Q: What does r2SCAN give for tristrontium aluminate (Sr3Al2O6) (#8)?
A: The shear modulus of elasticity is 27 GPa and the E is 71 GPa.

Task: estimate the Boltzmann equation in the hybrid HSE06 result for PbTi3O7 (#11) (temperature: 300).
Answer: mean phonon thermal conductivity at 300 K from Boltzmann transport with the HSE06 hybrid functional 2.60 W m⁻¹ K⁻¹, smallest eigenvalue of κ_lat (HSE06, phonon BTE, T = 300 K) 1.66 W m⁻¹ K⁻¹, lattice thermal conductivity anisotropy ratio κ_max/κ_min at 300 K (BTE, HSE06) 2.33, phonon ⟨Γ/ω⟩ at 300 K (HSE06, BTE) 4.38 % and κC/(κP + κC) at 300 K (phonon BTE, HSE06) 31.55 %

Task: estimate the the Bethe-Salpeter equation (on r2SCAN's bands) result for Ca6SnO8 (#225).
Answer: Eb^BSE (lowest singlet exciton) 0.444 eV, energy of the lowest singlet exciton relative to the lowest triplet 120.5 meV, polarization-maximized oscillator strength of the lowest bright excitonic transition 1.75 per nm³, total oscillator strength per unit volume of the lowest-energy bright exciton 1.75 per nm³, energy spacing from the lowest singlet exciton (S1) to the first nondark one 0.000 meV and energy separation from S1 to the first bright excitonic state 0.000 meV

Task: estimate the r2SCAN+rVV10 result for AgIn2PSe2 (I-4m2).
Answer: lattice thermal conductivity along the a axis at 300 K from the Boltzmann transport equation with r2SCAN 1.54 W m⁻¹ K⁻¹, lattice thermal cond. κ_latt ∥ b (T = 300 K, r2SCAN, Boltzmann eq.) 1.54 W m⁻¹ K⁻¹, lattice contribution to the c-axis thermal conductivity at 300 K from Boltzmann transport theory at the r2SCAN level 0.57 W m⁻¹ K⁻¹, r2SCAN BTE mean free path Λ50 at 50% thermal conductivity accumulation at 300 K 7.1 nm, isotropic average of the lattice thermal conductivity tensor at 300 K without isotopic disorder (phonon Boltzmann equation, r2SCAN meta-GGA) 1.22 W m⁻¹ K⁻¹ and four-phonon contribution to the total scattering rate of heat-carrying phonons at 300 K (BTE, r2SCAN) 41.0 %